Computed values

| crystal | system | theory | remark | result |
|---|---|---|---|---|
| the reaction MoCp2Cl2* → MoCpCl2* + (Cp)* on Mo(110) precovered with 3.4 C2H5 per nm² | 1.75 nm² cell | harmonic transition-state theory on RPBE//rev-vdW-DF2 | an adsorbed state may be short-lived; it may split as it lands; only an estimate, as no saddle converged; may be too fast, as any rise to the separated fragments isn't counted | decadic logarithm of the forward rate coefficient in s⁻¹ at 200 °C 8.1; decadic logarithm of the forward rate coefficient in s⁻¹ at 300 °C 9.1; decadic logarithm of the forward rate coefficient in s⁻¹ at 400 °C 9.8 |
| amorphous In-Ga-Zn-O (In:Ga:Zn = 2:3:1) | O atom (bonded to 3 In and 1 Zn; 3.38 Å from the defect) at an O vacancy (charge +2; the missing O was bonded to 3 In; nearest metals In at 2.2 Å, In at 2.4 Å, In at 2.7 Å, Ga at 2.8 Å and Zn at 3.3 Å) | r²SCAN | such values missed their lab check; a learned potential made the glass | C_Q(¹⁷O) -2.18 MHz; asymmetry parameter η of the electric field gradient tensor 0.56 |